Calculated properties

Compound, Space group, System, Functional, Remark, Result
BaCo2C2, I4/mmm, -, DFT-LDA, -, DOS within ~0.2 eV of EF 0.322 states/eV per atom
Mg2Sn2Se3Te, Cm, -3% biaxial strain in the (100) plane, CAM-B3LYP, -, calculated minimum vertical band gap 3.060 eV
Sr2TaNO3, Cmcm, "-3.6% biaxial strain in the (010) plane, other dimensions held", HSE06 hybrid DFT, -, calculated Eg 1.84 eV
YRhC2, Amm2, -, PET-MAD-S 1.6 (machine-learned potential), -, enthalpy of formation -0.51 eV atom⁻¹
NbRh2Cu, P4/mmm, -, GGA-PBEsol, -, DOS within ~0.2 eV of EF 0.246 states/eV per atom; Fermi-surface average of vF 4.894 10⁵ m/s; polycrystalline shear modulus in the Voigt-Reuss-Hill approximation 109.3 GPa; E_Hill 285.7 GPa; C11 351.6 GPa; C12 169.0 GPa
TaSe2H, R3m, -, rev-vdW-DF2, -, volume per atom 17.0 Å3/atom
half-Heusler HfPtGe, -, +3.6% uniaxial strain along [001], DFT-LDA, -, "energy difference ΔE with respect to the unstrained lattice 9.186 meV per atom; σ (uniaxial, tension positive) 4.432 GPa"
Na2CdSiSe2Te2, C2, -, GGA-PBEsol, -, reciprocal of the direction-averaged inverse hole effective mass 0.977 m_0; polycrystalline shear modulus in the Voigt-Reuss-Hill approximation 9.63 GPa; E_Hill 25.80 GPa; Voigt-Reuss-Hill Poisson ratio ν_VRH 0.340; polycrystalline longitudinal elastic wave velocity vl 2.954 km/s
Rh3Al, No. 127, on the lattice of Pd3Al, DFT-LDA, -, DOS within ~0.4 eV of EF 0.989 states/eV per atom
PtNi2Co3, P4/mmm, -, DFT-LDA, -, magnetic moment 1.11 μ_B/atom
Fe3PbSi2, No. 187, -, MACE-MPA-0 (machine-learned potential), without LO-TO splitting, maximum zone-center phonon frequency (no LO-TO splitting) 278 cm-1
Ag2ZnGeS4, I-42m, -, SG4, -, lowest optical-branch frequency at the BZ center (negative for an imaginary mode) 43.92 cm-1